{"compound": "thermal ALD of NiAl on Al/Ni-terminated NiAl(110) from Ni(iPr-amd)2, then Al(CH3)2Cl, then H2", "system": "doses: 10 Pa for 2 s then 100 Pa for 10 s then 100 Pa for 10 s, with 5 s purges, iPr-amd: N,N'-diisopropylacetamidinate", "method": "a mean-field microkinetic model on RPBE//rev-vdW-DF2 (worse than guessing on published processes)", "remark": "this model missed its lab check; the precursor already loosens a ligand as it lands; the model has no sink for the precursor's carbon, so any that stays limits growth; no growth of NiAl, with solid C favoured; that may be false, as this functional puts deposition too far uphill", "net Al growth per cycle (200 °C) [atoms/nm²]": 0.0064, "net Ni growth per cycle (200 °C) [atoms/nm²]": 0.00, "net Al growth per cycle (300 °C) [atoms/nm²]": 0.00, "net Ni growth per cycle (300 °C) [atoms/nm²]": 0.00}
{"compound": "thermal ALD of CuAl2 on Al/Cu-terminated θ-CuAl2(101) from Cu(dmap)2, then AlCl3, then H2", "system": "doses: 10 Pa for 2 s then 100 Pa for 10 s then 100 Pa for 10 s, with 5 s purges, dmap: 1-dimethylamino-2-propoxide", "method": "a mean-field microkinetic model on RPBE//rev-vdW-DF2 (worse than guessing on published processes)", "remark": "this model missed its lab check; the precursor already loosens a ligand as it lands; the model has no sink for the precursor's carbon, so any that stays limits growth; saturation is unsure, as dense layers rebuild the surface; no growth of CuAl2, with solid Al2O3 favoured; that may be false, as this functional puts deposition too far uphill", "net Al growth per cycle (200 °C) [atoms/nm²]": -0.016, "net Cu growth per cycle (200 °C) [atoms/nm²]": 0.029}